Simulation summary

## N on O's site in amorphous InGaZnO4, at an O site originally bonded to Ga at 1.88 Å, Zn at 2.06 Å, Ga at 2.15 Å, In at 2.18 Å
DD-PBE0 results
remark: a learned potential made the glass; not checked against measurements, and a related check on crystals missed; one site in one model; may include the glass's own relaxation; includes a lasting rearrangement of the glass
transition level below conduction band (+1/-1): 1.42 eV
transition level above valence band (+1/-1): 1.88 eV